Q: What does PET-OMAD-S (machine-learned potential) give for the (001) face of LaCaSe2 in I4_1/amd (11.9 Å thin film)?
A: The surface energy is 0.43 J/m².

Q: What does GGA-PBEsol give for the (100) face of Pt2FeW in I4/mmm (5.7 Å thin film)?
A: The surface energy is 2.93 J/m².

Q: What does LDA give for the (110) face of cubic boron monoarsenide (11.8 Å thin film) (remark: doubtful: it includes the strain energy of another functional's geometry)?
A: The surface energy is 1.85 J/m².

Task: estimate the HSE result for the (11-20) face of GaMo2C in R3m (6.0 Å thin film) (remark: doubtful: it includes the strain energy of another functional's geometry).
Answer: surface energy 2.52 J/m²